First-principles data

According to GGA-PBEsol, a neutral S vacancy (site 1 of 2) in Y4SiSeS2 in P2/m (32-atom cell, from the pure elements) has an energy of formation of 4.60 eV. According to MACE-MPA-0 (machine-learned potential), rhombohedral Zr5SeO7 in R3m, No. 160 (remark: doubtful: it relaxed to a cell whose proportions differ from the given one's by over 8%) has a polycrystalline shear wave velocity of 2.854 km s⁻¹ and a θD from elastic constants of 390.7 K. At the MEAM (force field) level, monoclinic FeNi4 in C2/m, No. 12 shows a compression modulus of 182 GPa. At the GGA-PBEsol level, neutral Ba_Ca in trigonal BaCa2Br6 in P-31m, No. 162 (27-atom cell, chemical potentials of the pure elements) shows an energy of formation of -0.10 eV.